Calculated properties

Task: estimate the HSE06 hybrid DFT result for SnCd2Te3 [Ama2].
Answer: computed band gap 0.00 eV